[HSE] MgSc5Ni3Ag3 (space group Imm2) (remark: doubtful: it includes the strain energy of another functional's geometry): ΔE_f = -0.31 eV/atom
[LDA] Pb2SnS3 (space group Immm, No. 71) (remark: doubtful: it includes the strain energy of another functional's geometry): ΔE_f = -0.56 eV/atom
[GGA-PBEsol] HfTaCr2C4 (space group R-3m, No. 166): ΔE_f = -0.31 eV/atom
[r²SCAN] CdRhH6 (space group R-3, No. 148): ΔE_f = 0.28 eV/atom
[HSE] Ba2Ir2Al7Sn (space group P2/m, No. 10): ΔE_f = -0.54 eV/atom
[r2SCAN+D3(BJ)] HgInTeI (space group P3m1, No. 156): ΔE_f = -0.48 eV/atom
[BEEF-vdW] Ti2PtNiCu2Al2 (space group P-4m2, No. 115): ΔE_f = -0.57 eV/atom
[HSE] Cu2C3S3 (space group P-1) (remark: doubtful: it includes the strain energy of another functional's geometry): ΔE_f = 0.02 eV/atom
[PET-OMat-S (machine-learned potential)] IrZn2Cu4 (space group R3m): ΔE_f = 0.01 eV/atom
[SevenNet-0 (machine-learned potential)] BaSiAs2O8 (space group C2/m, No. 12): ΔE_f = -1.98 eV/atom
[MACE-MPA-0 (machine-learned potential)] CoFe (space group Pnma, No. 62): ΔE_f = 0.06 eV/atom
[GGA-PBEsol] Nb2CoNi3 (space group Cmmm, No. 65): ΔE_f = -0.16 eV/atom